Simulation summary

formula	space group	case	lab value	theory	computed bandgap energy [eV]
Zn$_2$HgSe$_3$	P1, no. 1	-	-	DD-r²SCANH	1.10
LaTaO$_4$	I4$_1$/a, no. 88	at 20 GPa	-	DFT-HSE06	6.13
Lu$_2$BiO$_2$	I4/mmm, no. 139	-	band gap 0 eV (ThCr2Si2 type, a metal, no gap)	HSEsol	0.00
Re3Pd5	Cmmm	-	-	DFT-PBEsol	0.00